DFT results

PBE gives TlCrS2 [R-3m] a magnetic moment of 0.75 Bohr magnetons per atom. When TlCrS2 (phase not stated) is measured, the saturation moment per atom is 0.497 μB (powder, 3 K).